| Formula | Space group | Case | Method | Shortest H-Ru interatomic distance [Å] |
|---|---|---|---|---|
| ruthenium monoaluminide | Pm$\bar{3}$m | substitutional-interstitial Ti-H pair (Ti on the Al site), CsCl structure type, 108-site supercell model, r = 1.90 Å, 2 common host neighbors, H next to 2 Ru and 1 Al | r²SCAN | 1.68 |